With r²SCAN, we obtain for wz-ZnO with a cation-site Cd concentration of 8.33% ((0001) film at +3% biaxial strain, one quasi-random Zn44Cd4O48 cell) (remark: not checked against measurements) a static permittivity perpendicular to c (at fixed strain) of 9.79 and a static permittivity along c (at fixed strain) of 10.90.

With LDA, we obtain for w-Zn₀.₆₇Mg₀.₃₃O with Na at 8.33% of the metal sites and charge-balancing vacancies at 4.17% of the O sites (stress-free, one quasi-random Zn28Mg16Na4O46 cell) (remark: not checked against measurements) a static permittivity perpendicular to c (at fixed strain) of 7.68 and a static permittivity along c (at fixed strain) of 8.56.